| compound | symmetry | system | theory | remark | result |
|---|---|---|---|---|---|
| potassium copper arsenide K₅CuAs₂ | R3̄m | - | sX-LDA | doubtful | hole conductivity effective mass (directional harmonic mean) 1.356 m_0 |
| Na3Ba3Sb2Bi | P-62m | +3.6% shear strain between [11-20] and [0001] | BLYP | - | hole conductivity effective mass (directional harmonic mean) 0.250 m_0; E_strain 2.805 meV per atom; shearing stress (τ) 0.652 GPa |
| CuAl₃P₂S₂ | P4̄m2 | - | DFT (PBEsol) | - | hole conductivity effective mass (directional harmonic mean) 0.648 m_0; arithmetic mean of the Voigt and Reuss shear moduli 39.09 GPa; polycrystalline Young's modulus (Hill) 102.2 GPa; C11 155.5 GPa; C12 42.66 GPa |
| MgSnSb₂O₈ | C2/m | - | r2SCAN-L | doubtful | hole conductivity effective mass (directional harmonic mean) 1.401 m_0 |